| Crystal | Case | Functional | Remark | log₁₀ of the forward rate constant k_f (s⁻¹) at 200 °C | log₁₀ of the forward rate constant k_f (s⁻¹) at 300 °C | log₁₀ of the forward rate constant k_f (s⁻¹) at 400 °C | log10 of the reactive sticking probability at 300 °C, assuming no blocking by the layer |
|---|---|---|---|---|---|---|---|
| RuCl4* → RuCl3* + Cl* on Ru(0001) already carrying 7.9 × 10¹⁴ NH/cm² | periodic surface cell of 1.02 square nanometres | harmonic transition-state theory on r2SCAN+rVV10//rev-vdW-DF2 | the same calculation in rev-vdW-DF2 missed its lab check on clean surfaces' barriers; no saddle, and the path may rise further; may be too fast, as any rise to the separated fragments isn't counted; may be bound too weakly, as this method favours another spin | 11.1 | 11.5 | 11.7 | 0.0 |